First-principles data

DFT (LDA) predicts that tetragonal Y-Zr-Bi compound YZrBi (space group P4/nmm) has a DOS within ~0.2 eV of E_F of 0.923 states/eV per atom. DFT (LDA) gives monoclinic ordered Cd0.25Hg0.75O (space group Pm) (biaxially strained by +2% in the (010) plane) a computed direct band gap of 0.949 eV. DFT (r2SCAN) gives Sr3BiBr3 (space group Pm-3m) a harmonic mean of the directional hole effective masses of 0.339 m_0. hybrid DFT (HSE06) gives FeGeN2 (space group P63/mmc) a ΔH_f of 0.51 eV/atom. SCAN+rVV10 gives trigonal ZrMn2O6 (zirconium manganese oxide) (space group P-31m) (remark: not the ground state) a computed band-gap energy of 2.17 eV. DFT (r2SCAN) gives Cd4MgTe5 (space group Imm2) a wavenumber of the lowest-lying optical phonon at the Brillouin zone centre (negative if imaginary) of 29.40 cm-1, a lattice thermal conductivity (κ_xx + κ_yy + κ_zz)/3 at room temperature of 4.332 W/(m·K) and a κ_l,avg (300 K, no isotope scattering) of 4.393 W/(m·K). PET-OMat-S (machine-learned potential) predicts that tetragonal Ti-Mo-W-Al compound TiMoWAl (space group P4mm) has a wavenumber of the lowest-lying optical phonon at the Brillouin zone centre (negative if imaginary) of 170.9 cm-1. PET-MAD-S 1.6 (machine-learned potential) gives monoclinic Cd2Li2Cs2Se3S (space group C2) a ΔH_f of -1.26 eV/atom. MACE-MPA-0 (machine-learned potential) predicts that orthorhombic Zr2NiSb (zirconium nickel antimonide) (space group Amm2) has a wavenumber of the lowest-lying optical phonon at the Brillouin zone centre (negative if imaginary) of 91.59 cm-1. MACE-MPA-0 (machine-learned potential) predicts that rhombohedral BeHgMg2Se4 (beryllium mercury magnesium selenide) (space group R3m) (remark: without LO-TO splitting) has a top zone-centre optical mode of 512 cm-1. DFT (PBEsol) gives orthorhombic Lu2Mn3NiGe4 (lutetium manganese nickel germanide) (space group C222) a magnetic moment per atom of 0.50 μ_B/atom. r²SCAN-L gives ScCu2Al3 (space group P6/mmm) a DOS within ~0.2 eV of E_F of 0.279 states/eV per atom. DFT (r2SCAN) gives cubic Y-Cu-Pd-In compound YCuPdIn (space group F-43m) (in the YPtPdIn lattice) (remark: without LO-TO splitting) a top zone-centre optical mode of 171 cm-1. revTPSS predicts that Cd4S2SeTe (space group P3m1) has a V/N of 28.8 Å3/atom. DFT (PBEsol) predicts that Nb5Ni (space group Cmmm) (+2% biaxial strain in the (001) plane) has a wavenumber of the lowest-lying optical phonon at the Brillouin zone centre (negative if imaginary) of 99.98 cm-1. MACE-MPA-0+D3(BJ) (machine-learned potential) predicts that cubic Ba2GaNbO6 (barium gallium niobium oxide) (space group Fm-3m) has a ΔH_f of -2.84 eV/atom. vdW-DF3-opt2 gives Ni4Zn3Al (space group I4/mmm) (at 7.5 GPa) a DOS within ~0.2 eV of E_F of 0.341 states/eV per atom. DFT (PBEsol) gives Ba2CdB2O6 (space group C2/m) (+3% uniaxial strain along [010]) a computed band-gap energy of 3.32 eV. MS-B86bl predicts that hexagonal AlHf4AsN2 (space group P-6m2) has a V/N of 15.4 Å3/atom. BLYP gives rhombohedral AlIn3PAs3 (space group R3m) a computed direct band gap of 0.208 eV. DFT (PBEsol) predicts that orthorhombic La2AlTe (lanthanum aluminum telluride) (space group Cmcm) has a ΔH_f of -0.95 eV/atom. DFT (PBEsol) gives tetragonal Ni-Au-In compound NiAu2In (space group P4/mmm) (in the PdAu2In lattice) a DOS within ~0.2 eV of E_F of 0.592 states/eV per atom, a mean Fermi velocity ⟨v_F⟩ of 5.053 10⁵ m/s, a maximum local spin moment of 0.000 Bohr magnetons, a free-carrier plasma energy averaged over all directions of 5.681 eV, a ħω_p,ab of 6.033 eV and an ω_p ∥ c of 4.901 eV. GW (G0W0@r²SCAN) gives alpha-SnSe (space group Pnma) a computed direct band gap of 1.379 eV. As measured, it has a smallest direct gap of 1.2 eV (orthorhombic, 300 K). HSEsol gives tetragonal Fe-Co-Ga-Sn compound Fe8Co2GaSn (space group I4/mmm) a DOS within ~0.4 eV of E_F of 0.380 states/eV per atom, a spin polarization near the Fermi level of -38.85 % and a maximum local spin moment of 3.154 Bohr magnetons. N12 gives tetragonal AlAgSiS4 (space group I-4) a computed band-gap energy of 3.25 eV. r²SCAN+SOC predicts that hexagonal HfMoN2 (hafnium molybdenum nitride) (space group P-6m2) has a V/N of 12.6 Å3/atom. BLYP gives rhombohedral In7P2As3Sb2 (space group R3m) a computed band-gap energy of 0.00 eV. DFT (PBEsol) predicts that tetragonal TiAlC2 (titanium aluminum carbide) (space group P4/mmm) has a C13 of 128.2 GPa, a C33 of 392.1 GPa, a C44 of 79.98 GPa, a Poisson's ratio ν_H in the Hill approximation of 0.290, a longitudinal acoustic velocity (polycrystalline average) of 9.460 km/s and a S-wave velocity of the polycrystalline material of 5.146 km/s. DFT (PBEsol) gives tetragonal MgTl2SiS4 (space group I-42m) a ΔH_f of -0.78 eV/atom. rVV10 predicts that rhombohedral Li2ZrCl6 (lithium zirconium chloride) (space group R-3) (remark: without LO-TO splitting) has a top zone-centre optical mode of 335 cm-1. hybrid DFT (HSE06) gives monoclinic Ta-Pd-Au-Al compound Ta2PdAuAl2 (space group C2/m) a wavenumber of the lowest-lying optical phonon at the Brillouin zone centre (negative if imaginary) of 60.20 cm-1. DFT (PBEsol) predicts that orthorhombic SnGeSi4 (space group Imm2) has a S-wave velocity of the polycrystalline material of 3.654 km/s and an elastic-constant Debye temperature T_D of 426.6 K.